First-principles data

gas-phase dissociative electron attachment e⁻ + SnHMe3 → SnMe3 + H⁻; ωB97M-V//ωB97X-D3(BJ) (remark: not checked against measurements); thermodynamic threshold (T = 0 K) 2.48 eV
α-quartz SiO2 (P3221), C on O's site, in its lowest form at each charge; DD-r2SCAN (remark: not checked against measurements); relaxation volume for q = -1, E_F at the VBM 10.4 Å^3; relaxation volume at charge -1, Fermi level at the bottom of the conduction band -10.3 Å^3
wurtzite AlN (P63mc), Sb on Al's site, neutral, 1e20 defects/cm³; HSE06 (partly with r2SCAN force constants) + T-matrix and Boltzmann transport (remark: the same calculation in r2SCAN missed its lab check); mean phonon-defect scattering rate at 2 THz (mass perturbation only) 2.1 ns⁻¹; mean phonon-defect scattering rate at 3 THz (mass perturbation only) 19 ns⁻¹; mean phonon-defect scattering rate at 4 THz (mass perturbation only) 180 ns⁻¹; mean phonon-defect scattering rate at 6 THz (mass perturbation only) 140 ns⁻¹; mean phonon-defect scattering rate at 8 THz (mass perturbation only) 59 ns⁻¹; mean phonon-defect scattering rate at 12 THz (mass perturbation only) 70 ns⁻¹
InGaZnO4 (amorphous, low density, 4.75 g/cm³), In atom (with a share of the trapped electrons; neighbours O at 2.12, 2.15, 2.18 and 2.32 Å; nearest metal Ga at 2.81 Å; 1.89 Å from the defect) at an O vacancy (charge 0; the missing O was bonded to 1 In and 2 Ga; nearest metals Ga at 1.5 Å, In at 1.9 Å, Ga at 2.7 Å, Zn at 3.2 Å and Zn at 3.3 Å); r²SCAN (remark: a learned potential made the glass); additional s electron count in the atom's sphere compared with its defect-free value 0.08
substitutional S at a lattice site 2.3 Å below the stepped Ru(10-15) surface; rev-vdW-DF2 (remark: this method missed its lab check on pure metals; metastable, as the impurity lies over 1 eV lower away from the site); incorporation energy of S in place of Ru (vs. gaseous H2S less H2 for S, crystalline Ru for the removed atom) 1.23 eV; segregation energy relative to the equivalent site 3.9 Å below the surface (negative if this site is favored) -0.50 eV
amorphous In-Ga-Zn-O (In:Ga:Zn = 2:1:2), Zn atom (bonded to 4 O; 3.60 Å from the defect) at interstitial H (charge -1; as H on metal; nearest metals Zn at 1.5 Å, Zn at 1.9 Å, Zn at 2.3 Å, In at 2.7 Å and Zn at 3.3 Å); LAK on r2SCAN geometries (remark: such values missed their lab check; a learned potential made the glass; usually not the lowest form at this charge; includes a lasting rearrangement of the glass); ⁶⁷Zn NMR quadrupolar coupling parameter C_Q -22.8 MHz
reactant complex of the gas-phase reaction CoCp(CO) + C6H5OH → CoH(OC6H5)Cp(CO), triplet; second reactant: a molecular model of a phenolic hydroxyl; surface modeled: an oxidised carbon mask, or a resist; ωB97X-D3(BJ); entropy difference ΔS vs. free reactants (298 K, 1 bar) -155.1 J/(mol K); Hirshfeld charge of the first reactant fragment -0.14 e; total spin population on the atoms of the first reactant 1.96
gas-phase silylation Mo(CH2CHCH2)Cp(CO)2 + SiH4 → Mo(CH2CHCH2)(SiH3)(CO)2 + CpH; ωB97X-V; interatomic distance R(Mo-Si) of the newly created bond in the first product 2.37 Å; Mo–Si Mayer bond order in the first product (new bond) 1.08; partial atomic charge (Hirshfeld) on Mo in product 1 0.33 e
V2AlC (P63/mmc), slip by 1/3[2-1-10] on (01-10), between atomic planes 0.83 Å apart; r²SCAN (remark: not checked against measurements); γ_usf, relaxed parallel as well as perpendicular to the slip plane 2906 mJ/m²; normalized displacement at the GSFE curve maximum, with sideways relaxation also allowed 0.5
a-HfO2 (6.7 OH/nm²), reaction O-H* + HfCp(NMe2)3 → O-Hf(C5H5)(NMe2)2* + HNMe2 (HfCp(NMe2)3 = (cyclopentadienyl)tris(dimethylamido)hafnium) at a full inhibitor layer of aniline (bound by aniline + OH* → C6H6N* + H2O; 4.2 per nm²), at a gas pressure of 10 Pa, in a 1.19 nm² simulation cell; transition-state theory on optB88-vdW//r2SCAN+rVV10 (remark: not checked against measurements; a spectator ligand has slipped on or left its metal; a surface atom is drawn up, over an unknown barrier; an unconfirmed saddle; one patch of a glass that a learned potential made; with estimated vibrations); log10 k_r (reverse reaction, k_r in s⁻¹) at 250 °C 8.3
interfacial H in the coincidence cell of Cu(111) on Ta-terminated trigonal Ta2N(0001), one solute atom per 0.72 nm², with Ta2N strained -1.2% and -1.2% to fit a 13:9 surface-cell match at 13.9° rotation; r²SCAN (remark: not checked against measurements; an idealized interface, with no sites tried inside the Ta2N); segregation energy at the most stable site, relative to an interstitial site in bulk Cu (negative = favorable segregation) -0.50 eV
amorphous In-Zn oxide (In:Zn = 1:3), O atom (bonded to 2 In and 2 Zn; 2.87 Å from the defect) at an O vacancy (charge 0; the missing O was bonded to 2 In and 1 Zn; nearest metals Zn at 1.6 Å, In at 1.9 Å, In at 2.3 Å, Zn at 2.7 Å and Zn at 3.1 Å); r²SCAN (remark: not checked against measurements; a learned potential made the glass; it may ionize in a larger cell; with the core hole its sign may differ); O 1s binding energy shift without final-state effects, relative to the O average in the defect-free film 0.15 eV; O 1s binding energy shift in the initial-state approximation, relative to the same atom without the defect 0.26 eV
aqueous cleavage of the Ga-O bond of [Ga(H2O)5-OH2]³⁺ by water, model with 3 extra explicit waters, water-for-water substitution in pure water; DLPNO-CCSD(T)/CBS//B3LYP-D4 plus ωB97M-V/SMD solvation (remark: this method missed its lab check; continuum solvation is poor at so high a charge; ωB97M-V's barriers on metals are below measured ones); Gibbs free energy of activation ΔG‡ at 25 °C for the greatest climb from the reactants or any previously reached minimum 49.2 kJ/mol; log10(k_Eyring/s⁻¹) per bond at 25 °C in pure water 4.2
a-In-Ga-Zn-O (In:Ga:Zn = 1:4:1) containing an H_i defect, Δμ = 0 relative to ½H2, E_F = CBM, sample 4 with 174 atoms; HSE06 (relaxed in HSE06) (remark: a learned potential made the glass; not checked against measurements); min. E_f over sites (charge state +1) -0.92 eV; minimum formation energy across sites in the -1 charge state, excluding non-hydride configurations at -1 0.68 eV; defect formation energy at the lowest-energy site (q = -1, OH beside two trapped electrons) -0.31 eV
gas-phase EI fragmentation TaHF4 + e⁻ → [TaHF3]⁺ + F + 2e⁻; CCSD(T)//ωB97X-D3(BJ) (remark: not checked against measurements); thermodynamic threshold (T = 0 K) 13.72 eV
hydroxyl-covered hexagonal La2O3(0001) bearing 10.0 OH groups per square nanometer, Cl atom (in Cl3Hf; bonded to Hf) of the adsorbed product of the step O-H* + HfCl4 → O-HfCl3* + HCl, 0.83 nm⁻² coverage; r2SCAN on r2SCAN+rVV10 geometries (remark: one of several forms of this termination; the surface is metastable, as it has a lower form; the product may have lower forms; a little less sure, as it converged slowly); Bader charge of Cl with the core hole (hole charge included) 0.06 e; number of electrons gained by the adsorbate on core-hole formation from Bader analysis, which overestimates the charge transfer 0.21